Simulation summary

| compound | space group | system | expt. | method | remark | result |
|---|---|---|---|---|---|---|
| TiS2 | Pca21 | - | TiS2 (A (low-temperature solid), P-3m1): formation enthalpy = -407.1 kJ/mol (298 K) | DFT (PBEsol) | doubtful: it includes the strain energy of another functional's geometry | ΔHf -1.2 eV/atom |
| rhombohedral Li2HCl | No. 166 | (11-20) slab, 15.0 Å thick layer | - | r2SCAN meta-GGA | - | ionization energy 5.8 eV |
| monoclinic HfTiO4 | No. 12 | (100) slab, 10.0 Å thick layer | - | MACE-MPA-0 (machine-learned potential) | - | surface energy γ 1.1 J m⁻² |
| pyrite-type MgTe2 | - | I_Te center, 1-in-16 replacement | - | SevenNet-l3i5 (machine-learned potential) | - | substitutional energy -0.1 eV |